Computed values

Crystal  Space group  Theory  Result
Eu3WO6Cl3  P6_3/m  r²SCAN  mean atoms-in-molecules (AIM) basin volume for Eu 14.9 Å^3; mean atoms-in-molecules (AIM) basin volume for W 8.9 Å^3; mean atoms-in-molecules (AIM) basin volume for O 11.6 Å^3; mean atoms-in-molecules (AIM) basin volume for Cl 23.6 Å^3
Sc3RhAl2  P4/mmm  r²SCAN  Drude plasma frequency 3.87 eV; rms Fermi velocity ⟨v_F²⟩^(1/2) 4.94 ×10⁵ m/s; interconnect figure of merit ρλ 17.0 ×10⁻¹⁶ Ω m²; minimum plasma frequency 3.20 eV; max. plasma freq. 4.16 eV; best-axis ρλ 14.5 ×10⁻¹⁶ Ω m²